DFT results

[r2SCAN+D3(BJ)-ATM] ZnSn2 (C2/m): volume = 23.1 A^3/atom
[MACE-MPA-0 (machine-learned potential)] Ti4IrAg (P4/mmm, no. 123): Hill-averaged shear modulus G_H = 59.88 GPa, Young's modulus E in the Hill approximation = 158.0 GPa, C11 = 240.0 GPa, C12 = 110.0 GPa, C13 = 122.5 GPa, C33 = 154.8 GPa
[LAK] Ta2V (P4/nmm, no. 129): N(E) within ~0.4 eV of E_F = 1.316 states/eV per atom
[r2SCAN0] Mg2Cd3SSe4 (R3m), +1.5% biaxial strain in the (0001) plane: calculated bandgap energy = 2.98 eV
[HSE06] MgCdSe2 (I-42d): heat of formation = -1.09 eV per atom
[r2SCAN+rVV10] FeCoS2 (P-4m2): volume = 15.5 A^3/atom
[r2SCAN+rVV10] ordered CaSe0.8Te0.2 (I4/m, no. 87): heat of formation = -2.23 eV per atom
[PBEsol] ordered Rb1.5K0.5O (P-4m2, no. 115): C13 = 10.04 GPa, C33 = 63.97 GPa, C44 = 4.14 GPa, isotropic Poisson ratio (VRH) = 0.342, polycrystalline longitudinal sound velocity = 3.317 km s⁻¹, shear sound speed (polycrystalline) = 1.627 km s⁻¹
[BEEF-vdW] ordered GeS0.5Te0.5Se (Cm, no. 8) (remark: doubtful: it relaxed to a cell whose proportions differ from the given one's by over 8%): conduction-band effective mass = 0.77 m0
[PBEsol] Y4Si2N (I4/mmm, no. 139): N(E) within ~0.2 eV of E_F = 0.731 states/eV per atom, Hill-averaged shear modulus G_H = 50.70 GPa, Young's modulus E in the Hill approximation = 128.3 GPa, C11 = 197.1 GPa, C12 = 30.17 GPa, C13 = 51.00 GPa
[r²SCAN] CaZrBi2 (R-3m, no. 166), -2.4% uniaxial strain along [1-100] (remark: without LO-TO splitting): top zone-centre optical mode = 182 cm-1
[PBEsol] RbScC2S6 (R-3, no. 148) (remark: doubtful): conduction-band effective mass = 0.71 m0
[PBEsol+DMFT] AgRuGa (Pmmm, no. 47): maximum PM-phase persistent d-shell moment = 0.144 μB, largest unscreened (instantaneous) d-shell local moment = 1.468 μB, ratio of the quasiparticle effective mass to the band mass = 1.202
[r2SCAN+D3(BJ)] Y2OS2 (Cmc21, no. 36) (remark: doubtful): b-axis lattice constant = 14.58 Å
[HSE06] SrRhGa (P4/nmm, no. 129), -1.5% biaxial strain in the (001) plane: N(E) within ~0.2 eV of E_F = 0.183 states/eV per atom, energy relative to the unstrained structure = 4.148 meV atom⁻¹, avg. in-plane stress (+ = tension) = -1.715 GPa
[r²SCAN] LaAg2Al2 (I4/mmm), -1.5% biaxial strain in the (110) plane: volume = 21.2 A^3/atom
[PBEsol] ordered In0.75Ga0.25P (Amm2, no. 38): volume = 25.3 A^3/atom
[r²SCAN] Cu3Al (P63/mmc, no. 194): volume = 12.1 A^3/atom
[HSE12s] Ag8CuNi (Cmmm, no. 65): N(E) within ~0.4 eV of E_F = 0.248 states/eV per atom
[optPBE-vdW] BaRuF6 (R-3m, no. 166): softest optical mode frequency at q = 0 (negative if unstable) = -38.51 cm-1
[MACE-MPA-0 (machine-learned potential)] Ca2In2O5 (I-42m, no. 121): compression modulus = 95 GPa
[HSE06] Sc4S7O (Cm, no. 8) (remark: doubtful: it includes the strain energy of another functional's geometry): heat of formation = -1.82 eV per atom
[LDA] Y2HfN3 (I4/mmm, no. 139): volume = 12.9 A^3/atom
[PET-OMat-S (machine-learned potential)] PdIn2SnBi (P3m1, no. 156): heat of formation = -0.12 eV per atom